Computed values

SrLa5Te8 (space group I-4) was studied in r2SCAN+rVV10, where its mean Bader charge on strontium atoms equals 1.45 e, its mean Bader charge on lanthanum atoms equals 1.67 e and its mean Bader charge on tellurium atoms equals -1.22 e.
Within r2SCAN, Ge3 Ir2 Y3 (space group Cmcm, no. 63) is found to have a mean Bader charge on yttrium atoms of 1.71 e, a mean Bader charge on iridium atoms of -1.61 e and a mean Bader charge on germanium atoms of -0.64 e.
Within r2SCAN+rVV10, B2 F8 Zn1 (space group C2/m, no. 12) is found to have a mean Bader charge on zinc atoms of 1.57 e, a mean Bader charge on boron atoms of 2.52 e and a mean Bader charge on fluorine atoms of -0.82 e.
C18 Ca1 (space group P-62m, no. 189) was studied in r2SCAN+rVV10, where its mean Bader charge on calcium atoms equals 1.31 e and its mean Bader charge on carbon atoms equals -0.07 e.
Cl5 In2 Ti1 (space group Cm, no. 8) was studied in r2SCAN+U+rVV10, where its mean Bader charge on indium atoms equals 0.81 e, its mean Bader charge on titanium atoms equals 1.88 e and its mean Bader charge on chlorine atoms equals -0.70 e.
Within r2SCAN, O1 Si1 Yb3 (space group Pnma, no. 62) is found to have a mean Bader charge on ytterbium atoms of 1.27 e, a mean Bader charge on silicon atoms of -2.30 e and a mean Bader charge on oxygen atoms of -1.50 e.
Within r2SCAN, Ag3 Ga7 (space group C2/m, no. 12) is found to have a mean Bader charge on silver atoms of -0.20 e and a mean Bader charge on gallium atoms of 0.09 e.
Within r2SCAN+rVV10, Br1 Cs2 F1 (space group P4/nmm, no. 129) is found to have a mean Bader charge on cesium atoms of 0.86 e, a mean Bader charge on bromine atoms of -0.84 e and a mean Bader charge on fluorine atoms of -0.88 e.